Simulation summary

We ran r2SCAN on the point defect V_Sn^{×} in Sn2Zr6O (P4/mnc) (36-atom cell, chemical potentials of the pure elements) and found that its defect formation energy is 4.1 eV.